Simulation summary

With r2SCAN ΔSCF on r2SCAN+rVV10 geometries, we obtain for an N atom (bonded to N) of intact adsorbed N2 on bare Ir(111) (coverage 0.98 per nm²) (remark: not checked against measurements) a N 1s binding energy shift relative to N bonded to N in gas-phase N2, after adding the work function of the adsorbate-free surface of -5.38 eV, an initial-state contribution to the N 1s core-level shift relative to N bonded to N in gas-phase N2 (work function of the adsorbate-free surface added) of 0.46 eV and a screening contribution to the N 1s binding energy shift vs. N bonded to N in gaseous N2 (adsorbate-free surface work function added) of -5.84 eV.
Calculations on the gas-phase reaction Al(N(CH3)2)3 → Al(CH3NCH2)(N(CH3)2)2 + H with a collision-limit estimate on PBE0-D3(BJ) with Lindemann falloff (remark: not checked against measurements) yield an upper-limit log10 k (k in s⁻¹) at 300 °C with 100 Pa of N2 as bath gas of -15.0.
Calculations on the reaction Zr* + 4 F* + 2 SiBr4(g) → Zr vacancy + ZrF2Br2(g) + 2 SiFBr3(g) at a top Zr atom (originally bonded to 6 F) on ZrF4 (β polymorph), (-111) surface (1.80 nm² cell) with ωB97M-V//r2SCAN+rVV10 (remark: r2SCAN+rVV10 missed its lab check on which materials etch) yield an overall reaction energy, normalized per atom removed of 2.10 eV.
Calculations on SiBr2Cl(ads) → SiBr2(ads) + Cl(ads) on Si-terminated NbSi2(10-12) with optB88-vdW//rev-vdW-DF2 (remark: the same calculation in rev-vdW-DF2 missed its lab check) yield an activation barrier relative to the adsorbed reactant of 0.22 eV.